CuMoTeO6 (P21212) was studied in r2SCAN+U+rVV10, where its mean spins with what they induce (Cu) equals 1 μB.
KAuPSe2S (C2/m) was studied in HSE06, where its calculated band gap equals 1.86 eV.
Within r2SCAN, AmIrIn (P-62m) is found to have a sizes of spin moments (with spin-orbit coupling, Am) of 5.97 μB.
Rb2Cu3NpF12 (C2) was studied in r2SCAN+rVV10, where its sizes of spin moments (with spin-orbit coupling, Cu) equals 0.75 μB and its sizes of spin moments (with spin-orbit coupling, Np) equals 2.45 μB.